Calculations on an O atom (neighbours Ga at 1.86 Å (which has 4 O), In at 2.10 Å (5 O), In at 2.15 Å (5 O)) in amorphous phase of InGaZnO4 (270 K/ps quench) (defect-free, quenched sample 1, 1 eV broadening, energy scale calibrated to ZnO's measured peak) with r2SCAN with half a core hole (remark: such values missed their lab check; a learned potential made the glass) yield a photon energy at which the O K-edge absorption cross section first reaches 0.25 Mb of 531.61 eV, a center of gravity of the O K-edge absorption from 528 to 548 eV of 538.58 eV, an O K-edge NEXAFS peak position (1st of 2) of 533.3 eV and an O K-edge absorption peak energy (2nd of 2 peaks) of 537.3 eV.